Computed values

According to r2SCAN, La3O10Os2 (C2/m) has a highest phonon frequency of 759 cm-1, a mean phonon frequency of 335 cm-1, a Debye temperature of the mean phonon frequency of 642 K, a widest phonon gap of 0 cm-1, a zero point energy of 62.3 meV/atom and an isochoric specific heat at 298 K of 0.306 J/(g K).
At the r2SCAN level, Y2TeO6 (P21/c) shows a highest phonon frequency of 745 cm-1, a highest longitudinal phonon frequency at gamma of 745 cm-1, a mean phonon frequency of 368 cm-1, a Debye temperature of the mean phonon frequency of 706 K, a widest phonon gap of 22 cm-1 and a zero point energy of 68.4 meV/atom.
At the r2SCAN level, fluorite-type radium difluoride shows a highest phonon frequency of 313 cm-1, a highest longitudinal phonon frequency at gamma of 313 cm-1, a mean phonon frequency of 164 cm-1, a Debye temperature of the mean phonon frequency of 315 K, a widest phonon gap of 48 cm-1 and a zero point energy of 30.5 meV/atom.
According to r2SCAN+rVV10, palladium(II) sulfite (P21/m) has a highest phonon frequency of 1157 cm-1, a highest longitudinal phonon frequency at gamma of 1157 cm-1, a mean phonon frequency of 451 cm-1, a Debye temperature of the mean phonon frequency of 866 K, a widest phonon gap of 265 cm-1 and a zero point energy of 84.0 meV/atom.
According to r2SCAN+rVV10, potassium dioxodithiomolybdate (C2/c) has a highest phonon frequency of 909 cm-1, a highest longitudinal phonon frequency at gamma of 909 cm-1, a mean phonon frequency of 253 cm-1, a Debye temperature of the mean phonon frequency of 486 K, a widest phonon gap of 339 cm-1 and a zero point energy of 47.1 meV/atom.
At the r2SCAN+rVV10 level, K2PtCl6-type rubidium hexachlorotitanate(IV) shows a highest phonon frequency of 390 cm-1, a highest longitudinal phonon frequency at gamma of 389 cm-1, a mean phonon frequency of 153 cm-1, a Debye temperature of the mean phonon frequency of 293 K, a widest phonon gap of 56 cm-1 and a zero point energy of 28.4 meV/atom.
According to r2SCAN+U, Ca3Mn(SO4)2(OH)6·3H2O (P63/mmc) has a highest phonon frequency of 3613 cm-1, a highest longitudinal phonon frequency at gamma of 3613 cm-1, a mean phonon frequency of 866 cm-1, a Debye temperature of the mean phonon frequency of 1661 K, a widest phonon gap of 1814 cm-1 and a zero point energy of 161.0 meV/atom.
According to r2SCAN+rVV10, GaMnSe3 (Cmc21) has a highest phonon frequency of 277 cm-1, a mean phonon frequency of 153 cm-1, a Debye temperature of the mean phonon frequency of 294 K, a widest phonon gap of 17 cm-1, a zero point energy of 28.5 meV/atom and an isochoric specific heat at 298 K of 0.327 J/(g K).
According to r2SCAN, Cu3S3Y (P-31m) has a highest phonon frequency of 339 cm-1, a mean phonon frequency of 176 cm-1, a Debye temperature of the mean phonon frequency of 338 K, a widest phonon gap of 41 cm-1, a zero point energy of 32.7 meV/atom and an isochoric specific heat at 298 K of 0.432 J/(g K).
According to r2SCAN, ordered Ga0.5Al0.5N (Pmc21) has a highest phonon frequency of 848 cm-1, a highest longitudinal phonon frequency at gamma of 848 cm-1, a mean phonon frequency of 476 cm-1, a Debye temperature of the mean phonon frequency of 913 K, a widest phonon gap of 75 cm-1 and a zero point energy of 88.5 meV/atom.
According to r2SCAN+rVV10, BaIn2Se4 (I422) has a highest phonon frequency of 243 cm-1, a mean phonon frequency of 123 cm-1, a Debye temperature of the mean phonon frequency of 235 K, a widest phonon gap of 30 cm-1, a zero point energy of 22.8 meV/atom and an isochoric specific heat at 298 K of 0.247 J/(g K).
At the r2SCAN level, Ba2CuGaS4 (P21/m) shows a highest phonon frequency of 383 cm-1, a highest longitudinal phonon frequency at gamma of 383 cm-1, a mean phonon frequency of 163 cm-1, a Debye temperature of the mean phonon frequency of 313 K, a widest phonon gap of 22 cm-1 and a zero point energy of 30.3 meV/atom.